F solute at the Σ13 (31-40)/[0001] symmetrical tilt grain boundary of hcp Ru, areal solute density 1/0.83 nm⁻²; r²SCAN (remark: not checked against measurements; the host has moments that may be an artifact); segregation energy to the free surface, referenced to a substitutional solute in bulk Ru, most favourable site on either fracture surface (negative favours segregation) -5.71 eV